Calculated properties

zinc-blende boron nitride, Cu interstitial defect, charge +1, no free-carrier scattering, 1e20 defects/cm³ by HSE06 (partly with r2SCAN force constants) + T-matrix and Boltzmann transport (remark: the same calculation in r2SCAN missed its lab check on dopants that give free carriers; the defect's scattering is probably a little low; may not be converged in the phonon mesh; from a small supercell, whose images affect the defect strongly) → decrease in the lattice contribution to the thermal conductivity at 300 K 73 %, defect contribution to the thermal resistivity at 300 K 2.9 m K/kW
vacuum-separated ZrO2 (011) slab containing 12 cation planes and constructed from the non-centrosymmetric orthorhombic structure (space group Pca2_1), polar axis c, with 3 H2O taken up on each face and 1 × (H⁺ taken off on the positive face and H⁺ added on the negative face) per 38 Å² cell by r2SCAN+rVV10 (remark: not checked against measurements) → average bond distance in metal layer 7 counting from the positively polarised surface 2.148 Å, average bond distance in metal layer 8 counting from the positively polarised surface 2.148 Å, average bond distance in metal layer 9 counting from the positively polarised surface 2.148 Å, average bond distance in metal layer 10 counting from the positively polarised surface 2.150 Å, average bond distance in metal layer 11 counting from the positively polarised surface 2.146 Å, average bond distance in metal layer 12 counting from the positively polarised surface 2.132 Å
a-InGaZnO4 (low density, 5.24 g/cc), Zn atom (bonded to 4 O at 1.93 to 2.10 Å), defect-free, quenched sample 7 by LAK on r2SCAN geometries (remark: such values missed their lab check; a learned potential made the glass) → nuclear quadrupole coupling constant C_Q of ⁶⁷Zn 21.0 MHz
gas-phase dissociative ionization e⁻ + Ni(C2Me2)(CO)3 → Ni(C2Me2)(CO)2⁺ + CO + 2 e⁻, C2Me2: 2-butyne by B2GP-PLYP-D3(BJ)//ωB97X-D3(BJ) (remark: not checked against measurements; the double hybrid and the other functionals disagree) → E_th (thermochemical, 0 K) 9.83 eV
HCl-treated bixbyite In2O3(111) (bare before treatment, 10.1 HCl/nm² adsorbed), reaction HCl(g) → HCl(surface, split or whole), 1.78 nm² cell by rev-vdW-DF2//r2SCAN+rVV10 (remark: not checked against measurements; a rebuilt layer, which a real surface needn't reach) → average reaction energy from zero to this coverage -1.20 eV, mean differential reaction energy over the coverage step from 6.8 per nm² to this coverage -0.75 eV
CsCl-type RuAl Σ3 (112)[1-10] symmetric tilt boundary with Si replacing Al, 2.29 solute atoms per nm² by PBEsol + Landauer transport (remark: the same calculation in r2SCAN missed its lab check on pure metals' clean boundaries; the solute hardly binds there; the solute's site lies off the boundary plane; may not be converged) → added area-specific resistance vs. the undoped boundary 0.021 fΩ m², AR 0.643 fΩ m², R̄ 46.8 %, G/A (Landauer) 0.7279 ×10¹⁵ S/m²
magnesium oxide (space group Fm-3m), in tension along [111], other stresses relaxed by DFT-r2SCAN → Mg-O bond length (most elongated bond of this type) under a tensile strain of 0% 2.098 Å, Mg-O bond length (most elongated bond of this type) under a tensile strain of 1% 2.103 Å, Mg-O bond length (most elongated bond of this type) under a tensile strain of 2.5% 2.111 Å, Mg-O bond length (most elongated bond of this type) under a tensile strain of 5% 2.126 Å, Mg-O bond length (most elongated bond of this type) under a tensile strain of 7.5% 2.142 Å, Mg-O bond length (most elongated bond of this type) under a tensile strain of 10% 2.160 Å
gas-phase dissociative ionization e⁻ + ZnMe(Me-amd) → Zn(Me-amd) + CH3⁺ + 2 e⁻, Me-amd: N,N'-dimethylacetamidinato by r2SCAN-D4//ωB97X-D3(BJ) (remark: not checked against measurements) → E_th (thermochemical, 0 K) 13.07 eV
Se-site P in free-standing 1T-HfSe2 single layer by dielectric-dependent range-separated hybrid r2SCAN (remark: such values missed their lab check) → (2+/1+) level relative to the valence band maximum -0.06 eV, (2+/1+) level's depth below the conduction band minimum 2.12 eV, charge-state transition energy E(+2/+1) on the absolute vacuum scale -6.56 eV, (1+/1−) level relative to the valence band maximum 0.49 eV, (1+/1−) level's depth below the conduction band minimum 1.56 eV, charge-state transition energy E(+1/-1) on the absolute vacuum scale -6.00 eV
SiCl4 adsorbed at the hydroxylated (111) facet of bixbyite-structured Y2O3 bearing 3.1 bridging OH groups per nm², coverage 0.52 per nm², intact by RPA+rSE@PBEsol//r2SCAN+rVV10 (remark: not checked against measurements; at best metastable, as a reacted form is lower in r2SCAN+rVV10) → electronic adsorption energy ΔE_ads, exothermic negative -1.94 eV
a-InGaZnO (In:Ga:Zn = 1:3:2), O atom (bonded to 3 Ga; 2.91 Å from the defect) at an O vacancy (charge +2; the missing O was bonded to 3 Ga; nearest metals Ga at 2.3 Å, Ga at 2.6 Å, Ga at 2.8 Å, Ga at 2.8 Å and Zn at 2.9 Å) by DFT-r2SCAN (remark: such values missed their lab check; a learned potential made the glass) → ¹⁷O quadrupolar coupling constant C_Q 6.92 MHz, η (EFG) 0.54
gas-phase dissociative ionization e⁻ + SnH3(tBu) → SnH3 + tBu⁺ + 2 e⁻ by ωB97M-V//ωB97X-D3(BJ) (remark: not checked against measurements) → E_th (thermochemical, 0 K) 9.10 eV
isolated system of one neutral rubidium atom and one neutral platinum atom, lowest electronic state found, relative to the separate atoms by scalar-relativistic r2SCAN (remark: not checked against measurements) → pair potential V(r) at r = 0.8 Å 625.3 eV, pair potential V(r) at r = 0.9 Å 381.7 eV, pair potential V(r) at r = 1 Å 234.9 eV
isolated system of one neutral carbon atom and one neutral germanium atom, lowest electronic state found, relative to the separate atoms by scalar-relativistic PBE0 (remark: not checked against measurements) → pair potential V(r) at r = 0.9 Å 47.05 eV, pair potential V(r) at r = 1 Å 28.23 eV, pair potential V(r) at r = 1.1 Å 15.97 eV, pair potential V(r) at r = 1.2 Å 8.032 eV, pair potential V(r) at r = 1.3 Å 3.049 eV, pair potential V(r) at r = 1.4 Å 0.074 eV
0.5 ML O(3-fold hollow)/Mo(110)-(2×1), N atom (in C2H8NSi; bonded to 2 C and Si, and to Mo of the surface) of reacted SiH3(NMe2) (split into C2H8NSi (on Mo and O) and H (on Mo)), coverage 0.89 per nm² by r2SCAN ΔSCF on r2SCAN+rVV10 geometries (remark: its lab check passed, but had no case like this; other products may be lower) → N 1s XPS peak position on a Fermi-referenced binding-energy scale calibrated with one measured line 399.24 eV
amorphous In-Ga-Zn oxide (In:Ga:Zn = 1:1:4), O atom (bonded to 2 In, 1 Ga and 1 Zn; 2.72 Å from the defect) at an O vacancy (charge +2; the missing O was bonded to 1 In, 1 Ga and 1 Zn; nearest metals In at 2.3 Å, Zn at 2.5 Å, Ga at 2.7 Å, In at 3.4 Å and In at 3.5 Å) by DFT-r2SCAN (remark: such values missed their lab check; a learned potential made the glass) → ¹⁷O quadrupolar coupling constant C_Q 2.78 MHz, η (EFG) 0.61
excess Rh atom in non-crystalline HfO2, charge 0, mean over cells by DFT-r2SCAN (remark: a learned potential made the glass) → Bader charge of Rh in the initial state of the migration 0.17 e, total magnetic moment in the initial state of migration 1 μ_B, NN distance of Rh (initial state, IS, of the migration path) 2.15 Å, E_strain(IS) of the amorphous host, migration 0.63 eV
gas-phase dissociative electron attachment e⁻ + GaMe2(CH2Ph) → GaMe2⁻ + CH2Ph by PBE0-D3(BJ)//ωB97X-D3(BJ) (remark: not checked against measurements) → E_th (thermochemical, 0 K) 1.74 eV
vacuum-separated Hf0.5Zr0.5O2 (100) slab containing 6 cation planes and constructed from the non-centrosymmetric orthorhombic structure (space group Pca2_1), polar axis c, Hf and Zr in alternate planes, with 1 H2O taken up on each face per 26 Å² cell by r2SCAN on r2SCAN+rVV10 geometries (remark: not checked against measurements) → energy with respect to the bulk monoclinic (P21/c) phase and isolated H2O at 0 K 162.9 meV per cation, polymorph energy of the bulk from which the slab was cut, measured from the monoclinic (P21/c) bulk 54.6 meV per cation
gas-phase reaction Hf(SiMe3)Cl3 → HfCl3 + SiMe3 by ωB97M(2)//PBE0-D3(BJ) (remark: not checked against measurements) → DH_298 (bond dissociation enthalpy) 259.4 kJ/mol
single Li atom on free-standing ML 1H-MoTe2 with one empty Te column, at the transition state for passing through by r2SCAN+rVV10 → distance of the atom from the monolayer mid-plane 1.87 Å, Bader charge on the Li atom 0.89 e, Hirshfeld moment on Li 0.03 μ_B, net spin magnetization 1 μ_B, shortest Li-Mo distance 2.96 Å, deformation energy of the sheet 2.31 eV
Si2Cl6 adsorbed on α-quartz SiO2(0001) with 9.7 geminal silanols per nm², coverage 0.70 per nm², intact by r2SCAN+rVV10 → slab deformation energy 0.00 eV, molecular deformation energy on adsorption 0.05 eV, interaction energy of the strained adsorbate and surface in the distortion/interaction analysis -0.60 eV, nonlocal dispersion contribution to the adsorption energy -0.40 eV
fluorinated α-Al2O3(0001) with 15.3 F/nm², reaction Al* + F* + Hhfac(g) → Al(hfac)* + HF(g) at a top Al atom (originally bonded to 3 O and 3 F), 1.37 nm² cell by ωB97M-V//r2SCAN+rVV10 (remark: not checked against measurements; a state may be metastable) → reaction energy for uptake of the ligand 1.39 eV
H-terminated InP(001)-(2×2), reaction InCH3(g) + H* → InH(CH3)* (insertion in a surface bond) at a surface P atom, one H on each dimer, 1.39 nm² cell by HSE06-D3(BJ)//r2SCAN+rVV10 (remark: not checked against measurements; a lower path may exist) → activation barrier relative to the adsorbed state 0.87 eV, TS energy vs. separated reactants -0.09 eV, backward reaction barrier 1.25 eV